{"compound": "antiperovskite Mn3IrN", "space_group": "Pm-3m", "method": "r2SCAN", "net moment [μB/atom]": 0.00}
{"compound": "EuBe2Ge2", "space_group": "P4/nmm", "method": "r2SCAN", "volume [Å³/atom]": 16.2}
{"compound": "Na2NiFeO4", "space_group": "P-1", "system": "start: r²SCAN", "method": "spin-polarised G0W0@r2SCAN (with PBEsol+U's spin-orbit coupling added)", "band gap by G0W0 from r2SCAN with spin-orbit coupling [eV]": 1.04, "splitting of the conduction edge between the spins by G0W0 from r2SCAN with spin-orbit coupling [eV]": 0.00, "margin from the conduction edge up to the lowest empty d level by G0W0 from r2SCAN with spin-orbit coupling [eV]": 0.00}
{"compound": "LuMnCoSi2", "space_group": "I-4m2", "method": "r2SCAN", "shear modulus [GPa]": 81, "Young's modulus [GPa]": 202}
{"compound": "Na4FeOF4", "space_group": "I4/mmm", "method": "r2SCAN", "largest atomic moment [μB]": 3.46, "magnetisation [T]": 0.00}
{"compound": "Sc4Sb2O", "space_group": "I4/mmm", "method": "r2SCAN", "energy of formation [eV/atom]": -1.57}
{"compound": "Na2Mn3Cl8", "space_group": "R-3m", "method": "PBE", "density [g/cm³]": 2.56, "energy above competing phases [meV/atom]": 4, "cohesive energy [eV/atom]": 3.29}
{"compound": "Na4SnSe4", "space_group": "P-42_1c", "method": "r2SCAN", "density [g/cm³]": 3.59, "energy above competing phases [meV/atom]": -30, "cohesive energy [eV/atom]": 3.06, "experimental value": "Na4SnSe4 (tetragonal): density 3.607 g/cm³ (single crystal, calculated from X-ray cell)"}
{"compound": "CsSb2", "space_group": "C2/m", "method": "r2SCAN+rVV10", "density [g/cm³]": 4.84, "energy above competing phases [meV/atom]": -17, "cohesive energy [eV/atom]": 2.57}
{"compound": "LaNi3O4", "space_group": "Pm-3n", "method": "PBE", "density [g/cm³]": 6.89, "energy above competing phases [meV/atom]": 91, "cohesive energy [eV/atom]": 5.37, "states at Fermi level [per eV per atom]": 0.37}
{"compound": "ScNiGa2", "space_group": "Cmcm", "method": "r2SCAN", "shear modulus [GPa]": 69, "Young's modulus [GPa]": 174}
{"compound": "K2Au3", "space_group": "P3_121", "method": "r2SCAN", "net moment [μB/atom]": 0.00}